{"formula": "Cu2Al3(11-20) slab", "sg": "#164", "case": "8.2 Å film", "xc": "MS-B86bl", "remark": "doubtful", "average DOS within approximately ±0.2 eV of the Fermi level [states/eV per atom]": 0.242}